Simulation summary

reaction of SiH2Cl2 with N2H4 to form SiHCl2NHNH2 and H2 in the gas phase / ωB97X-D3(BJ) / r(Si–N) for the bond formed in the first product: 1.70 Å / Mayer bond order of the new Si-N bond in the first product: 1.25 / first product's Hirshfeld charge on silicon: 0.38 e / second-product H–H separation for the newly formed bond: 0.76 Å / Mayer bond order of the new H-H bond in the second product: 1.00
second Si–N cleavage intermediate of Si(NH2)2(OH)-NHSiH3 (SiN_x cluster model) in aqueous medium with HF as the attacking reagent, 3 further explicit waters, etchant at 1 mol/L, associative path; at this point: adduct / B3LYP-D4/C-PCM / Si-N bond distance (bond to the leaving group): 1.738 Å